I$_{Br}$ in a sheet of C$_3$NH$_5$Br (dopant: I, 25%) was studied in PBEsol+D3 (remark: doubtful), where its electron affinity equals 3.17 eV.

A 2D sheet of trigonal Mn$_2$MgO$_8$ in P$\bar{3}$m1 (1L nanosheet) was studied in LDA+U, where its electron affinity equals 6.56 eV.

Within DFT-PBEsol, the (100) surface of BiF3 in Pnma (6.5 Å film) is found to have an electron affinity of 3.06 eV.

S$_{Se}$ (site 1 of 2) in a sheet of ReSeTe (substituted fraction x = 1/12) was studied in DFT-HSE06 (remark: doubtful), where its electron affinity equals 3.59 eV.

rhombohedral Al$_2$Ga$_2$BAs$_5$ (11$\bar{2}$0) in R3m (3.9 Å slab) was studied in WC, where its electron affinity equals 3.65 eV.

Within DFT-PBEsol, monoclinic Al$_3$Ga$_2$AsSb$_4$ (010) in Cm (8.6 Å slab) is found to have an electron affinity of 4.14 eV.

The (010) surface of AgHg2InS4 in Cm (6.2 Å film) was studied in HSEsol, where its electron affinity equals 3.91 eV.

Within MS0, cubic RuSeTe (001) in P2$_1$3 (9.2 Å slab) is found to have an electron affinity of 4.18 eV.

Within DFT (LDA), trigonal Sn$_2$PbS$_3$ (11$\bar{2}$0) in P$\bar{3}$m1 (8.2 Å slab) is found to have an electron affinity of 3.88 eV.

orthorhombic BaTeS$_3$ (001) in Pnma (11.0 Å slab) was studied in DFT-r2SCAN, where its electron affinity equals 2.80 eV.

The (010) surface of ZnGaNO in Pmc21 (16.7 Å film) was studied in HSE12s, where its electron affinity equals 3.97 eV.

B4 MgS (11$\bar{2}$0) (14.1 Å slab) was studied in r2SCAN+D4, where its electron affinity equals 2.65 eV.

A 2D sheet of monoclinic Ga$_2$In$_6$TeSe$_7$ in Cm (1L nanosheet) was studied in rVV10 (remark: doubtful), where its electron affinity equals 4.61 eV.

Within PBEsol+D3(BJ), the (110) surface of Li2CaBr4 in C2/m (12.1 Å film) is found to have an electron affinity of 2.45 eV.

Within DFT-r2SCAN, the (100) surface of Cd5SSe4 in I-4m2 (8.5 Å film) is found to have an electron affinity of 4.20 eV.

Within HISS, the (001) surface of Si in C2/m (12.5 Å film, hydrogen-capped) is found to have an electron affinity of 3.47 eV.

tetragonal PbZrO$_4$ (110) in I4$_1$/a (5.5 Å slab) was studied in WC, where its electron affinity equals 5.09 eV.

trigonal Zn$_2$RbCsP$_2$ (11$\bar{2}$0) in P$\bar{3}$m1 (6.1 Å slab) was studied in DFT-HSE06, where its electron affinity equals 2.11 eV.

monoclinic CrRbCl$_3$ (110) in C2/c (12.0 Å slab) was studied in HSEsol (remark: not the ground state), where its electron affinity equals 2.09 eV.

monoclinic ZrBa$_2$Li$_2$S$_5$ (010) in C2/m (8.0 Å slab) was studied in DFT-HSE06, where its electron affinity equals 2.41 eV.

Within DFT-PBEsol, rhombohedral TlLaSeTe (11$\bar{2}$0) in R3m (11.2 Å slab) is found to have an electron affinity of 3.13 eV.

A (001) film of MgCd4O5 (about 9 Å thick, with Ca for the outermost Cd) was studied in DFT-PBEsol, where its electron affinity equals 2.35 eV.

Hg substituting for Tl in a sheet of CaTlI3 (1 in 6) was studied in DFT-PBEsol (remark: doubtful), where its electron affinity equals 4.85 eV.

Within DFT (LDA), orthorhombic Ba$_5$P$_4$ (001) in Cmce (16.7 Å slab) is found to have an electron affinity of 1.64 eV.